First-principles data

Crystal & System & Functional & Remark & Quadrupole coupling C_Q of ⁷¹Ga [MHz] \\
\hline
a-InGaZnO$_{4}$ obtained at a quenching rate of 3 K ps⁻¹ & Ga atom (bonded to 4 O; to 5 O without the defect; 3.81 Å from the defect) at an O vacancy holding one H (charge +1; as H on metal; the missing O was bonded to 2 In and 1 Ga; nearest metals Ga at 1.9 Å, In at 2.0 Å, In at 2.4 Å, Ga at 3.3 Å and Zn at 3.4 Å) & LAK on r2SCAN geometries & such values missed their lab check; a learned potential made the glass & 18.9 \\